When an isolated system of one neutral argon atom and one neutral titanium atom (lowest-energy electronic solution found) is calculated with scalar-relativistic r2SCAN, the E(next) − E(lowest) for the electron configurations found at R = 0.6 Å is 0.73 eV, the E(next) − E(lowest) for the electron configurations found at R = 0.8 Å is 0.98 eV, the E(next) − E(lowest) for the electron configurations found at R = 0.9 Å is 0.77 eV, the E(next) − E(lowest) for the electron configurations found at R = 1 Å is 0.77 eV, the E(next) − E(lowest) for the electron configurations found at R = 1.1 Å is 0.10 eV and the E(next) − E(lowest) for the electron configurations found at R = 1.2 Å is 0.01 eV.
When an isolated system of one neutral helium atom and one neutral krypton atom (lowest-energy electronic solution found) is calculated with scalar-relativistic r2SCAN, the E(next) − E(lowest) for the electron configurations found at R = 0.3 Å is 0.61 eV, the E(next) − E(lowest) for the electron configurations found at R = 0.35 Å is 0.67 eV, the E(next) − E(lowest) for the electron configurations found at R = 0.4 Å is 0.76 eV, the E(next) − E(lowest) for the electron configurations found at R = 0.45 Å is 0.93 eV, the E(next) − E(lowest) for the electron configurations found at R = 0.8 Å is 0.65 eV and the E(next) − E(lowest) for the electron configurations found at R = 0.9 Å is 0.47 eV.
When an isolated system of one neutral iodine atom and one neutral xenon atom (lowest-energy electronic solution found) is calculated with scalar-relativistic r2SCAN, the E(next) − E(lowest) for the electron configurations found at R = 0.35 Å is 0.41 eV, the E(next) − E(lowest) for the electron configurations found at R = 0.6 Å is 0.67 eV, the E(next) − E(lowest) for the electron configurations found at R = 0.8 Å is 0.21 eV, the E(next) − E(lowest) for the electron configurations found at R = 0.9 Å is 0.57 eV, the E(next) − E(lowest) for the electron configurations found at R = 1 Å is 0.55 eV and the E(next) − E(lowest) for the electron configurations found at R = 1.1 Å is 0.44 eV.
When an isolated pair of neutral Ne and V atoms (lowest electronic state found) is calculated with scalar-relativistic r2SCAN, the E(next) − E(lowest) for the electron configurations found at R = 1.1 Å is 0.27 eV, the E(next) − E(lowest) for the electron configurations found at R = 1.2 Å is 0.17 eV, the E(next) − E(lowest) for the electron configurations found at R = 1.3 Å is 0.04 eV, the E(next) − E(lowest) for the electron configurations found at R = 1.4 Å is 0.27 eV, the E(next) − E(lowest) for the electron configurations found at R = 1.5 Å is 0.30 eV and the E(next) − E(lowest) for the electron configurations found at R = 1.6 Å is 0.36 eV.
When an isolated system of one neutral sodium atom and one neutral sulfur atom (lowest-energy electronic solution found) is calculated with scalar-relativistic r2SCAN, the E(next) − E(lowest) for the electron configurations found at R = 0.125 Å is 0.86 eV, the E(next) − E(lowest) for the electron configurations found at R = 0.15 Å is 0.22 eV, the E(next) − E(lowest) for the electron configurations found at R = 0.2 Å is 0.04 eV, the E(next) − E(lowest) for the electron configurations found at R = 0.25 Å is 0.17 eV, the E(next) − E(lowest) for the electron configurations found at R = 0.3 Å is 0.38 eV and the E(next) − E(lowest) for the electron configurations found at R = 0.35 Å is 0.22 eV.
When an isolated pair of neutral O and In atoms (lowest electronic state found) is calculated with scalar-relativistic r2SCAN, the E(next) − E(lowest) for the electron configurations found at R = 0.7 Å is 0.24 eV, the E(next) − E(lowest) for the electron configurations found at R = 0.8 Å is 0.71 eV, the E(next) − E(lowest) for the electron configurations found at R = 0.9 Å is 0.86 eV, the E(next) − E(lowest) for the electron configurations found at R = 1 Å is 0.02 eV and the E(next) − E(lowest) for the electron configurations found at R = 1.8 Å is 0.81 eV.
When an isolated system of one neutral rhodium atom and one neutral iodine atom (lowest-energy electronic solution found) is calculated with scalar-relativistic r2SCAN, the E(next) − E(lowest) for the electron configurations found at R = 0.35 Å is 0.01 eV, the E(next) − E(lowest) for the electron configurations found at R = 0.5 Å is 0.82 eV, the E(next) − E(lowest) for the electron configurations found at R = 0.6 Å is 0.65 eV, the E(next) − E(lowest) for the electron configurations found at R = 0.7 Å is 0.74 eV, the E(next) − E(lowest) for the electron configurations found at R = 1.2 Å is 0.43 eV and the E(next) − E(lowest) for the electron configurations found at R = 1.3 Å is 0.05 eV.
We ran scalar-relativistic r2SCAN on an isolated system of one neutral lithium atom and one neutral magnesium atom (lowest-energy electronic solution found) and found that its E(next) − E(lowest) for the electron configurations found at R = 0.3 Å is 0.92 eV, its E(next) − E(lowest) for the electron configurations found at R = 0.35 Å is 0.52 eV, its E(next) − E(lowest) for the electron configurations found at R = 0.4 Å is 0.33 eV, its E(next) − E(lowest) for the electron configurations found at R = 0.45 Å is 0.82 eV, its E(next) − E(lowest) for the electron configurations found at R = 0.5 Å is 0.59 eV and its E(next) − E(lowest) for the electron configurations found at R = 0.6 Å is 0.64 eV.
When an isolated system of one neutral bromine atom and one neutral cesium atom (lowest-energy electronic solution found) is calculated with scalar-relativistic r2SCAN, the E(next) − E(lowest) for the electron configurations found at R = 1.1 Å is 0.54 eV, the E(next) − E(lowest) for the electron configurations found at R = 1.2 Å is 0.02 eV, the E(next) − E(lowest) for the electron configurations found at R = 1.3 Å is 0.62 eV, the E(next) − E(lowest) for the electron configurations found at R = 1.4 Å is 0.22 eV, the E(next) − E(lowest) for the electron configurations found at R = 1.5 Å is 0.35 eV and the E(next) − E(lowest) for the electron configurations found at R = 1.6 Å is 0.41 eV.
We ran scalar-relativistic r2SCAN on an isolated system of one neutral antimony atom and one neutral iridium atom (lowest-energy electronic solution found) and found that its E(next) − E(lowest) for the electron configurations found at R = 1.1 Å is 0.90 eV, its E(next) − E(lowest) for the electron configurations found at R = 1.2 Å is 0.89 eV, its E(next) − E(lowest) for the electron configurations found at R = 1.3 Å is 0.16 eV, its E(next) − E(lowest) for the electron configurations found at R = 1.4 Å is 0.13 eV, its E(next) − E(lowest) for the electron configurations found at R = 2 Å is 0.56 eV and its E(next) − E(lowest) for the electron configurations found at R = 2.2 Å is 0.09 eV.
We ran scalar-relativistic r2SCAN on an isolated pair of neutral F and Co atoms (lowest electronic state found) and found that its E(next) − E(lowest) for the electron configurations found at R = 0.8 Å is 0.25 eV, its E(next) − E(lowest) for the electron configurations found at R = 0.9 Å is 0.71 eV, its E(next) − E(lowest) for the electron configurations found at R = 1 Å is 0.99 eV, its E(next) − E(lowest) for the electron configurations found at R = 1.1 Å is 0.94 eV, its E(next) − E(lowest) for the electron configurations found at R = 1.2 Å is 0.57 eV and its E(next) − E(lowest) for the electron configurations found at R = 1.3 Å is 0.22 eV.
When an isolated system of one neutral cobalt atom and one neutral cesium atom (lowest-energy electronic solution found) is calculated with scalar-relativistic r2SCAN, the E(next) − E(lowest) for the electron configurations found at R = 2 Å is 0.98 eV, the E(next) − E(lowest) for the electron configurations found at R = 2.2 Å is 0.58 eV and the E(next) − E(lowest) for the electron configurations found at R = 2.4 Å is 0.25 eV.
We ran scalar-relativistic r2SCAN on an isolated system of one neutral iron atom and one neutral cadmium atom (lowest-energy electronic solution found) and found that its E(next) − E(lowest) for the electron configurations found at R = 0.9 Å is 0.20 eV, its E(next) − E(lowest) for the electron configurations found at R = 1 Å is 0.08 eV, its E(next) − E(lowest) for the electron configurations found at R = 1.1 Å is 0.05 eV, its E(next) − E(lowest) for the electron configurations found at R = 1.2 Å is 0.09 eV, its E(next) − E(lowest) for the electron configurations found at R = 1.3 Å is 0.24 eV and its E(next) − E(lowest) for the electron configurations found at R = 1.4 Å is 0.16 eV.
When an isolated pair of neutral Te and Tl atoms (lowest electronic state found) is calculated with scalar-relativistic r2SCAN, the E(next) − E(lowest) for the electron configurations found at R = 2.4 Å is 0.64 eV.
When an isolated system of one neutral titanium atom and one neutral mercury atom (lowest-energy electronic solution found) is calculated with scalar-relativistic r2SCAN, the E(next) − E(lowest) for the electron configurations found at R = 0.45 Å is 0.52 eV, the E(next) − E(lowest) for the electron configurations found at R = 0.5 Å is 0.68 eV, the E(next) − E(lowest) for the electron configurations found at R = 0.6 Å is 0.55 eV, the E(next) − E(lowest) for the electron configurations found at R = 0.8 Å is 1 eV, the E(next) − E(lowest) for the electron configurations found at R = 0.9 Å is 0.95 eV and the E(next) − E(lowest) for the electron configurations found at R = 1 Å is 0.95 eV.
We ran scalar-relativistic r2SCAN on an isolated pair of neutral Al and Sc atoms (lowest electronic state found) and found that its E(next) − E(lowest) for the electron configurations found at R = 0.15 Å is 0.60 eV, its E(next) − E(lowest) for the electron configurations found at R = 0.2 Å is 0.65 eV, its E(next) − E(lowest) for the electron configurations found at R = 0.25 Å is 0.31 eV, its E(next) − E(lowest) for the electron configurations found at R = 0.3 Å is 0.15 eV, its E(next) − E(lowest) for the electron configurations found at R = 0.8 Å is 0.14 eV and its E(next) − E(lowest) for the electron configurations found at R = 0.9 Å is 0.71 eV.
When an isolated pair of neutral Na and Zr atoms (lowest electronic state found) is calculated with scalar-relativistic r2SCAN, the E(next) − E(lowest) for the electron configurations found at R = 0.2 Å is 0.73 eV, the E(next) − E(lowest) for the electron configurations found at R = 0.25 Å is 0.25 eV, the E(next) − E(lowest) for the electron configurations found at R = 0.3 Å is 0.87 eV, the E(next) − E(lowest) for the electron configurations found at R = 0.35 Å is 0.74 eV, the E(next) − E(lowest) for the electron configurations found at R = 0.4 Å is 0.41 eV and the E(next) − E(lowest) for the electron configurations found at R = 0.45 Å is 0.16 eV.
We ran scalar-relativistic r2SCAN on an isolated system of one neutral helium atom and one neutral barium atom (lowest-energy electronic solution found) and found that its E(next) − E(lowest) for the electron configurations found at R = 0.1 Å is 0.10 eV, its E(next) − E(lowest) for the electron configurations found at R = 0.125 Å is 0.34 eV, its E(next) − E(lowest) for the electron configurations found at R = 0.15 Å is 0.14 eV, its E(next) − E(lowest) for the electron configurations found at R = 0.2 Å is 0.25 eV, its E(next) − E(lowest) for the electron configurations found at R = 0.25 Å is 0.40 eV and its E(next) − E(lowest) for the electron configurations found at R = 0.3 Å is 0.20 eV.
When an isolated system of one neutral cobalt atom and one neutral tin atom (lowest-energy electronic solution found) is calculated with scalar-relativistic r2SCAN, the E(next) − E(lowest) for the electron configurations found at R = 0.45 Å is 0.74 eV, the E(next) − E(lowest) for the electron configurations found at R = 0.5 Å is 0.20 eV, the E(next) − E(lowest) for the electron configurations found at R = 0.6 Å is 0.44 eV, the E(next) − E(lowest) for the electron configurations found at R = 0.7 Å is 0.26 eV, the E(next) − E(lowest) for the electron configurations found at R = 0.9 Å is 0.25 eV and the E(next) − E(lowest) for the electron configurations found at R = 1 Å is 0.67 eV.
We ran scalar-relativistic r2SCAN on an isolated system of one neutral neon atom and one neutral chlorine atom (lowest-energy electronic solution found) and found that its E(next) − E(lowest) for the electron configurations found at R = 2.8 Å is 0.07 eV.
We ran scalar-relativistic r2SCAN on an isolated system of one neutral silicon atom and one neutral rubidium atom (lowest-energy electronic solution found) and found that its E(next) − E(lowest) for the electron configurations found at R = 0.7 Å is 0.31 eV, its E(next) − E(lowest) for the electron configurations found at R = 0.8 Å is 0.20 eV, its E(next) − E(lowest) for the electron configurations found at R = 0.9 Å is 0.60 eV, its E(next) − E(lowest) for the electron configurations found at R = 1 Å is 0.08 eV, its E(next) − E(lowest) for the electron configurations found at R = 1.1 Å is 0.77 eV and its E(next) − E(lowest) for the electron configurations found at R = 2 Å is 0.60 eV.
When an isolated system of one neutral zinc atom and one neutral selenium atom (lowest-energy electronic solution found) is calculated with scalar-relativistic r2SCAN, the E(next) − E(lowest) for the electron configurations found at R = 0.45 Å is 0.28 eV, the E(next) − E(lowest) for the electron configurations found at R = 0.5 Å is 0.34 eV, the E(next) − E(lowest) for the electron configurations found at R = 0.6 Å is 0.73 eV, the E(next) − E(lowest) for the electron configurations found at R = 2 Å is 0.74 eV and the E(next) − E(lowest) for the electron configurations found at R = 2.2 Å is 0.23 eV.
We ran scalar-relativistic r2SCAN on an isolated system of one neutral scandium atom and one neutral zinc atom (lowest-energy electronic solution found) and found that its E(next) − E(lowest) for the electron configurations found at R = 2.4 Å is 0.24 eV and its E(next) − E(lowest) for the electron configurations found at R = 2.6 Å is 0.13 eV.
When an isolated system of one neutral sodium atom and one neutral calcium atom (lowest-energy electronic solution found) is calculated with scalar-relativistic r2SCAN, the E(next) − E(lowest) for the electron configurations found at R = 2 Å is 0.48 eV, the E(next) − E(lowest) for the electron configurations found at R = 2.2 Å is 0.33 eV, the E(next) − E(lowest) for the electron configurations found at R = 2.4 Å is 0.10 eV, the E(next) − E(lowest) for the electron configurations found at R = 2.6 Å is 0.12 eV, the E(next) − E(lowest) for the electron configurations found at R = 2.8 Å is 0.31 eV and the E(next) − E(lowest) for the electron configurations found at R = 3 Å is 0.47 eV.